| compound | space group | theory | remark | mixing energy relative to Mg₂Cd₃SSe₄ and Mg₂Hg₃SSe₄ in the R3m structure [meV per atom] |
|---|---|---|---|---|
| Mg₄CdHg₅S₂Se₈ | Pm | hybrid DFT (HSE06) | doubtful: it includes the strain energy of another functional's geometry | 0.584 |
| Mg₂Cd₂HgSSe₄ | Pm | hybrid DFT (HSE06) | doubtful: it includes the strain energy of another functional's geometry | 0.720 |